| compound | symmetry | system | method | remark | result |
|---|---|---|---|---|---|
| Mg₂GaPN₄ | Pmn2₁, #31 | - | r2SCAN+D3(BJ) | - | E_form -1.03 eV/atom |
| AuSn₂Bi₃ | Cc, #9 | - | HISS | - | cell volume per atom 36.4 A^3/atom |
| ZnCdC₂N₄ | P2/m, #10 | - | HSE06 | doubtful: it includes the strain energy of another functional's geometry | mixing energy relative to CdCN₂ and ZnCN₂ in the R-3m structure 17.60 meV per atom |
| TiRu₄Pt | F-43m, #216 | on the lattice of TiCo4Pt | r2SCAN | - | nearest-neighbor distance averaged over all atoms 2.483 Å; ⟨d_NN⟩ (Ru site, 6-fold coordination) 2.356 Å |